Computed values

compound; symmetry; system; theory; remark; result
WC; P-6m2; structure type WC, equal biaxial tensile strain parallel to (10-10), stress-free along the normal; r²SCAN; -; "lowest phonon frequency at 8% biaxial strain (small-supercell wavevectors, translational modes excluded, negative if imaginary) 3.77 THz; lowest phonon frequency at 10% biaxial strain (small-supercell wavevectors, translational modes excluded, negative if imaginary) 3.36 THz"
HfS2; P-3m1; 1T polytype, shearing of (0001) planes in the [2-1-10] direction, other stresses allowed to relax; r2SCAN+rVV10; the indices depend on the axes' setting, which may be turned 180° about c from the usual one; lowest phonon frequency at 7% shear strain (small-supercell wavevectors, translational modes excluded, negative if imaginary) 1.46 THz
Ni2Al3; P-3m1; D513 structure, in tension along [2-1-10], other stresses relaxed; r²SCAN; past the first instability in r2SCAN; "lowest phonon frequency at 17.5% tensile strain (small-supercell wavevectors, translational modes excluded, negative if imaginary) -2.04 THz; lowest phonon frequency at 20% tensile strain (small-supercell wavevectors, translational modes excluded, negative if imaginary) -2.98 THz"
Al3Sc; Pm-3m; L12 structure, in shear on (001) along [110], other stresses relaxed; r²SCAN; past the first instability in r2SCAN; lowest phonon frequency at 24.5% shear strain (small-supercell wavevectors, translational modes excluded, negative if imaginary) -1.77 THz
SiC; F-43m; in compression along [100], other stresses relaxed; r²SCAN; -; lowest vibrational frequency of a small supercell strained 28% in compression (rigid translations removed, imaginary shown as negative) 6.64 THz
Pd2Si; P-62m; Fe2P prototype, fully relaxed shear in the (01-10)[0001] slip system; r²SCAN; past the first instability in r2SCAN; "lowest zone-center optical phonon frequency at 10.5% shear strain (negative if imaginary) 0.70 THz; lowest zone-center optical phonon frequency at 15.8% shear strain (negative if imaginary) -0.42 THz"
CdS; F-43m; in shear on (111) along [11-2], other stresses relaxed; r²SCAN; -; lowest phonon frequency at 42% shear strain (small-supercell wavevectors, translational modes excluded, negative if imaginary) 0.90 THz
KTaO3; Pm-3m; cubic perovskite, [110] uniaxial-stress tensile loading, transverse and shear stresses relaxed; r²SCAN; "run without spin, though a magnetic state lies lower at the highest stress; past the first instability in r2SCAN"; lowest phonon frequency at 32.5% tensile strain (small-supercell wavevectors, translational modes excluded, negative if imaginary) -19.52 THz
Mo5Si3; I4/mcm; W5Si3 structure, under uniaxial tensile stress along [001]; r²SCAN; past the first instability in r2SCAN; "lowest phonon frequency at 10% tensile strain (small-supercell wavevectors, translational modes excluded, negative if imaginary) -0.50 THz; lowest phonon frequency at 12.5% tensile strain (small-supercell wavevectors, translational modes excluded, negative if imaginary) -2.27 THz; lowest phonon frequency at 15% tensile strain (small-supercell wavevectors, translational modes excluded, negative if imaginary) -2.96 THz; lowest phonon frequency at 17.5% tensile strain (small-supercell wavevectors, translational modes excluded, negative if imaginary) -3.35 THz; lowest phonon frequency at 27.5% tensile strain (small-supercell wavevectors, translational modes excluded, negative if imaginary) -3.93 THz"